{"compound": "Sb10Se3", "space_group": "R-3m, No. 166", "system": "S_Se center (6-fold site), 1 in 12", "method": "PET-OMAD-S (machine-learned potential)", "remark": "doubtful: it includes the strain energy of another functional's geometry", "ΔE_sub [eV]": 0.09}
{"compound": "Ga3PAs2", "space_group": "C2, No. 5", "system": "(100) face, 11.8 Å film", "method": "HSE", "computed minimum direct energy gap [eV]": 1.635}
{"compound": "MgRuNiGa", "space_group": "F-43m", "method": "BEEF-vdW", "DOS near E_F (about ±0.2 eV) [states/eV per atom]": 0.411, "mean Fermi speed [10⁵ m/s]": 5.378}
{"compound": "Y4InGaO", "space_group": "Pm, No. 6", "method": "r²SCAN", "average distance between In and its 8 nearest neighbours [Å]": 3.221, "average distance between Ga and its 8 nearest neighbours [Å]": 3.202}